First-principles data

When Mg segregated at the fcc Ir Σ5 (210)[001] symmetric tilt GB (1.21 solute atoms per nm²) is calculated with RPBE (remark: the same calculation in r2SCAN missed its lab check), the energy change on moving the solute from its most stable bulk Ir site to the most stable segregation site (negative if bound) is -0.59 eV.